NaNiAsO4 (space group R-3) by r2SCAN+U and HSE06 → low-frequency dielectric constant 9.6
Na2Mg2RuH8 (space group Pbam) by r²SCAN → low-frequency dielectric constant 10.2
SrYScTe4 (space group P2/m) by r2SCAN and r2SCAN+rVV10 → low-frequency dielectric constant 15.8
copper magnesium oxide (Cu$_{2}$MgO$_{4}$) (space group I4$_{1}$/amd) by r²SCAN → low-frequency dielectric constant 9.2
manganese bromide (MnBr$_{2}$) (space group P$\bar{3}$m1) by r2SCAN+U+rVV10 and HSE06 → low-frequency dielectric constant 7.2
NH$_{4}$V(NH$_{3}$)O(PO$_{4}$) (space group P2$_{1}$) by r2SCAN+U+rVV10 and HSE06 → low-frequency dielectric constant 5.7
Tl2GeS3 (space group P-1) by r2SCAN and r2SCAN+rVV10 → low-frequency dielectric constant 20.2
Rb5SiO4(OH) (space group C2/m) by r²SCAN → low-frequency dielectric constant 8.3
AgMgPO$_{4}$ (space group I$\bar{4}$) by r²SCAN → low-frequency dielectric constant 5.8
MnTi(SO$_{4}$)$_{3}$ (space group R3c) by r2SCAN+U and HSE06 → low-frequency dielectric constant 12.4
lanthanum rhodium oxide (LaRhO$_{3}$) (space group Pnma) by r²SCAN → low-frequency dielectric constant 21.1
mullite-type LaMn$_{2}$O$_{5}$ by r2SCAN+U and HSE06 → low-frequency dielectric constant 14.7
Sc$_{2}$Se$_{2}$S (space group Immm) by r²SCAN → low-frequency dielectric constant 20.9
magnesium mercury selenide (MgHgSe$_{2}$) (space group Pna2$_{1}$) by r2SCAN and r2SCAN+rVV10 → low-frequency dielectric constant 12.0
magnesium zinc oxide (Mg$_{3}$ZnO$_{4}$) (space group Cm) by r²SCAN → low-frequency dielectric constant 6.4
bismuth sulfide (BiS$_{2}$) (space group C2/m) by r2SCAN and r2SCAN+rVV10 → low-frequency dielectric constant 52.9
Ba3(BO3)2 (space group R-3c) by r²SCAN → low-frequency dielectric constant 11.1
CuCd$_{2}$(PO$_{4}$)$_{2}$ (space group P$\bar{1}$) by r2SCAN and HSE06 → low-frequency dielectric constant 7.1
Li$_{2}$Pt(OH)$_{6}$ (space group P$\bar{3}$) by r2SCAN and r2SCAN+rVV10 → low-frequency dielectric constant 8.2
barium copper thorium selenide (Ba$_{2}$Cu$_{2}$ThSe$_{5}$) (space group C2/m) by r2SCAN and r2SCAN+rVV10 → low-frequency dielectric constant 13.9
barium calcium gallium fluoride (BaCaGaF$_{7}$) (space group P2/c) by r²SCAN → low-frequency dielectric constant 8.9
ThAgPO (space group P4/nmm) by r²SCAN → low-frequency dielectric constant 40.1
zinc iron vanadium oxide (Zn$_{2}$FeV$_{3}$O$_{8}$) (space group R$\bar{3}$m) by r2SCAN+U and HSE06 → low-frequency dielectric constant 12.7
Li4Al3Ge3O12Br (space group P-43n) by r²SCAN → low-frequency dielectric constant 5.3
ZnInAlTe$_{2}$Se$_{2}$ (space group P1) by r2SCAN and r2SCAN+rVV10 → low-frequency dielectric constant 10.2
barium tin oxide (Ba$_{4}$Sn$_{3}$O$_{10}$) (space group I4/mmm) by r²SCAN → low-frequency dielectric constant 17.4
strontium tin arsenide (Sr$_{3}$Sn$_{2}$As$_{4}$) (space group P2$_{1}$/c) by r2SCAN and r2SCAN+rVV10 → low-frequency dielectric constant 16.3
zirconium tin oxide (Zr$_{3}$SnO$_{8}$) (space group P$\bar{4}$3m) by r²SCAN → low-frequency dielectric constant 35.3
alpha-Mg$_{2}$C$_{3}$ by r²SCAN → low-frequency dielectric constant 10.2
magnesium indium tin oxide (MgIn$_{2}$SnO$_{6}$) (space group R3) by r²SCAN → low-frequency dielectric constant 11.2
C$_{14}$H$_{14}$CoN$_{8}$O$_{2}$ (space group P2$_{1}$/c) by r2SCAN+rVV10 and HSE06 → low-frequency dielectric constant 4.1
NaLi2Sb (space group Fm-3m) by r²SCAN → low-frequency dielectric constant 15.3